Within rev-vdW-DF2//r2SCAN+rVV10, the reaction HfCl4 → HfCl3* + Cl* at a full inhibitor layer of (dimethylamino)trimethylsilane (bound by SiMe3(NMe2) → SiC3H9* + C2H6N*; 0.8 per nm²) on adsorbate-free amorphous HfO2 (slab cell with a surface area of 1.19 nm²) (remark: not checked against measurements; one patch of a glass that a learned potential made) is found to have an adsorbed-product state energy with respect to the isolated reactants of -2.84 eV. Within rev-vdW-DF2, surface decomposition of SiClI2* to SiClI* + I* on the Si termination of tetragonal-phase MoSi2(112) (remark: not checked against measurements) is found to have a surface reaction energy ΔE, each adsorbate in its own cell of -0.41 eV. Within r2SCAN+rVV10//rev-vdW-DF2, the reaction Ta((CH3)3CN)(CH3NCH2)(N(CH3)2)2* → Ta((CH3)3CN)(N(CH3)2)2* + CH3NCH2* on N-terminated ε-TaN(10-11) (remark: this method puts whole depositions too far uphill) is found to have a surface reaction energy ΔE, each adsorbate in its own cell of -2.34 eV. the reaction of adsorbed AlI with adsorbed H to form adsorbed Al and adsorbed HI on Mo(110) was studied in rev-vdW-DF2 (remark: this method puts whole depositions too far uphill), where its surface reaction energy ΔE, each adsorbate in its own cell equals 1.97 eV. SiN* dissociation to N* and Si* on NiSi(111) with mixed Ni/Si termination was studied in optB88-vdW//rev-vdW-DF2 (remark: not checked against measurements), where its surface reaction energy ΔE, each adsorbate in its own cell equals -0.33 eV. SiH2Cl(a) → SiHCl(a) + H(a) on the W(110) facet was studied in optB88-vdW//rev-vdW-DF2 (remark: not checked against measurements), where its surface reaction energy ΔE, each adsorbate in its own cell equals -0.38 eV. Within ωB97M-V//r2SCAN+rVV10, the reaction O-H* + Mo(NMe2)4 → O-Mo(NMe2)3* + HNMe2 (first ligand exchange) on SiO2(101) surface (α-cristobalite) bearing 4.9 OH/nm² as single silanols (lateral cell area of 1.63 nm²) (remark: not checked against measurements; a structure isn't fully relaxed) is found to have a reaction energy from separated reactants to separated products of -0.65 eV. Within RPBE//rev-vdW-DF2, the reaction SiF3* → SiF2* + F* on Ni-terminated δ-Ni2Si(100) (axes b < a < c) (remark: not checked against measurements) is found to have a surface reaction energy ΔE, each adsorbate in its own cell of 0.64 eV. bond scission in adsorbed N2H4 to give 2 NH2* on Cu(111) was studied in rev-vdW-DF2 (remark: not checked against measurements), where its surface reaction energy ΔE, each adsorbate in its own cell equals -0.95 eV. The etch step *InCl2 + Cl2(g) → *InCl2-Cl + Cl (on 1 As and 1 In) (Cl2 splitting its Cl-Cl bond; once the site has reacted with 2 Cl2) on bare (110) facet of In0.5Ga0.5As (A = 1.46 nm² per surface cell) was studied in HSE06-D3(BJ)//r2SCAN+rVV10 (remark: not checked against measurements; a surface atom is also pulled from its site; the alloy is an ordered stand-in; the reacting atom has left the lattice), where its product energy with respect to the separated reactants equals -1.70 eV. Within r2SCAN+rVV10, the reaction H* + H* → H2(g) (recombinative desorption) at the two atoms of one dimer (Si-H and Si-H) on otherwise clean (001) surface of Si0.25Ge0.75, 2×1 reconstructed (lateral cell area of 2.51 nm²) (remark: not checked against measurements; one random arrangement of the alloy) is found to have a reaction energy with products at infinite separation of 2.03 eV, a reaction energy with products still adsorbed of 1.99 eV and an energy cost of desorbing the gaseous product from the surface of 0.05 eV. Within r2SCAN+rVV10//rev-vdW-DF2, the reaction SiF(CH3)2* → Si(CH3)2* + F* on Ru(0001) (remark: not checked against measurements) is found to have a surface reaction energy ΔE, each adsorbate in its own cell of 0.57 eV. CH3N(CH2)CH3(a) → CH3N(CH2)CH2(a) + H(a) on the Ni(111) facet was studied in optB88-vdW//rev-vdW-DF2 (remark: not checked against measurements), where its surface reaction energy ΔE, each adsorbate in its own cell equals 0.05 eV. Within rev-vdW-DF2//r2SCAN+rVV10, the reaction O-H* + Ta(NMe2)5 → O-Ta(NMe2)4* + HNMe2 (Ta(NMe2)5 = pentakis(dimethylamido)tantalum) on amorphous Al2O3 with 7.2×10¹⁴ OH/cm² (slab cell with a surface area of 1.11 nm²) (remark: not checked against measurements; one patch of a glass that a learned potential made; other bonds change too; the slab has a lower form) is found to have an adsorbed-product state energy with respect to the isolated reactants of -1.97 eV, a reaction energy from the separated reactants to the separated products of -1.19 eV and a reaction energy for desorption of the gaseous product of 0.78 eV. the elementary step CH3C(C)CH2* → CH2C(C)CH2* + H* on β-Mo2N(001) (Mo/N termination) was studied in r2SCAN+rVV10//rev-vdW-DF2 (remark: not checked against measurements), where its surface reaction energy ΔE, each adsorbate in its own cell equals -0.53 eV. Within ωB97M-V//r2SCAN+rVV10, the reaction C2H7ClNSi* + H* → C2H8ClNSi at a full inhibitor layer of dichlorodimethylsilane (bound by SiMe2Cl2 + H* → SiC2H6Cl* + HCl; 2.6 per nm²) on a-Si3N4 surface bearing 4.3 NH2 groups and 4.3 NH groups per nm² (slab cell with a surface area of 1.16 nm²) (remark: r2SCAN+rVV10 missed its lab check on layers' densities and losses; its edge-sharing tetrahedra may be unusually reactive; one patch of a glass that a learned potential made; the slab has a lower form) is found to have an energy of reaction to the separated products of 3.75 eV. Within rev-vdW-DF2, PF3(ads) → PF2(ads) + F(ads) on Si-terminated CoSi2(111) (remark: not checked against measurements) is found to have a surface reaction energy ΔE, each adsorbate in its own cell of 0.07 eV. Within rev-vdW-DF2, PH2* → PH* + H* on Al/Co-terminated CoAl(110) (remark: not checked against measurements) is found to have a surface reaction energy ΔE, each adsorbate in its own cell of -0.31 eV. The etch step (*Ge)2(*GeF)SiF + H(g) → (*Ge)2SiHF + *GeF• (H• breaking the Si-Ge dimer bond, from the Si side) on Si0.5Ge0.5(100)-(2×1) with one F per dimer atom (initial Si site coordination: 1 F at 1.59 Å + 3 Ge at 2.38/2.39/2.46 Å, A_cell = 1.22 nm²) was studied in rev-vdW-DF2//r2SCAN+rVV10 (remark: not checked against measurements; one random arrangement of the alloy), where its product energy with respect to the separated reactants equals -1.95 eV. Within rev-vdW-DF2, surface decomposition of CH3CHCHC* to CH2CHCHC* + H* on the Si termination of tetragonal-phase WSi2(112) (remark: not checked against measurements; the surface itself rearranges) is found to have a surface reaction energy ΔE, each adsorbate in its own cell of -0.16 eV. Within r2SCAN+rVV10, the reaction Si-H + HBr → Si-Br + H2 of one molecule with one Si-H bond in amorphous hydrogenated silicon nitride (SiN:H) with 20 atomic percent hydrogen (simulation cell Si44N62H26) (cleavage of one 1.48 Å bond chosen for a low-lying transition state, the Si under attack having one H neighbor at 1.48 Å and three N at 1.74, 1.75 and 1.78 Å, the leaving H bonded to 1 Si) (remark: this method missed its lab check on reaction energies; the glass is a bond-switching model) is found to have a reaction energy (relative to the gas-phase molecule and pristine glass, by-product in the gas phase, negative if exothermic) of -0.85 eV. Within optB88-vdW//rev-vdW-DF2, the reaction H2* + Br* → HBr* + H* on Si-terminated Mo3Si(110) (remark: not checked against measurements) is found to have a surface reaction energy ΔE, each adsorbate in its own cell of 1.22 eV. Within HSE06-D3(BJ)//r2SCAN+rVV10 with a ωB97M-V cluster correction, the etch step H(g) → H (on the site's own Si), with the surface's Ge-Si (the named bond) parted (the first reaction of H• near the Si-Ge back bond of (*Ge)(*Si)(*SiH)SiH; Ge in place of one of the site's Si neighbours) on silicon (100)-(2×1) with a single hydrogen on each dimer atom (A = 1.18 nm² per surface cell) (remark: not checked against measurements) is found to have a product energy with respect to the separated reactants of -1.14 eV. the reaction iPr-dad* → 2 CH3CH(CH3)NCH* on Al/Ni-terminated NiAl(110) (iPr-dad: 1,4-diisopropyl-1,4-diazabutadiene) was studied in RPBE//rev-vdW-DF2 (remark: not checked against measurements), where its surface reaction energy ΔE, each adsorbate in its own cell equals 0.07 eV. Within rev-vdW-DF2, the dissociation of adsorbed SiHF2 into adsorbed SiF2 and adsorbed H on the Ru/Si-terminated (110) surface of CsCl-type RuSi (remark: not checked against measurements) is found to have a surface reaction energy ΔE, each adsorbate in its own cell of 0.17 eV. Within optB88-vdW//rev-vdW-DF2, the reaction MeCpH* → (MeCp)* + H* on Rh(211) (MeCpH: 1-methylcyclopentadiene) (remark: not checked against measurements) is found to have a surface reaction energy ΔE, each adsorbate in its own cell of -0.21 eV. Within r2SCAN+rVV10//rev-vdW-DF2, Si(CH3)3* → Si(CH3)2* + CH3* on Al-terminated θ-CuAl2(001) (remark: not checked against measurements) is found to have a surface reaction energy ΔE, each adsorbate in its own cell of -0.13 eV. Within optB88-vdW//rev-vdW-DF2, F transfer from adsorbed TiF2 to the Si/Ti-terminated C54-TiSi2(131) surface (unit cell with a < b < c) to give TiF* and F* (remark: this method puts whole depositions too far uphill) is found to have a surface reaction energy ΔE, each adsorbate in its own cell of 0.93 eV. CH2OH* → HCHO* + H* on Al/Ir-terminated IrAl(110) was studied in r2SCAN+rVV10//rev-vdW-DF2 (remark: not checked against measurements), where its surface reaction energy ΔE, each adsorbate in its own cell equals -0.43 eV. Within RPBE//r2SCAN+rVV10, the ligand transfer F* + BCl3 → Cl* + BFCl2, which hands Cl to a top Al atom (originally bonded to 6 F; already with 1 Cl in place of as many F) on 6-fold site of α-AlF3(01-12) (A = 1.92 nm² per surface cell) (remark: not checked against measurements; the ligand ends on another atom) is found to have a reaction energy from the separated reactants to the separated products of -0.12 eV. Within rev-vdW-DF2//r2SCAN+rVV10, the reaction O-H* + MoO2Br2 → O-MoO2Br* + HBr on Cu2O(100) with 5.6 bridging OH per nm² (a model of copper's native oxide) (1.43 nm² cell) (remark: not checked against measurements) is found to have an adsorbed-product state energy with respect to the isolated reactants of -0.76 eV, a reaction energy from the separated reactants to the separated products of -0.36 eV and a reaction energy for desorption of the gaseous product of 0.39 eV. Within rev-vdW-DF2//r2SCAN+rVV10, the reaction GeH3* → GeH2* + H* (decomposition of an adsorbed fragment; the group's H moves to a surface Ge atom that is bonded to its site, and its Ge atom bonds to a surface Ge atom that is bonded to its site) at neighbouring atoms of two dimers in one row (Ge-GeH3 and Ge-H) on Ge(001)-(2×1), bare except at the reaction site (lateral cell area of 2.56 nm²) (remark: not checked against measurements; a state with two lone dangling bonds may have a lower, spin-polarized form) is found to have a reaction energy of 0.21 eV.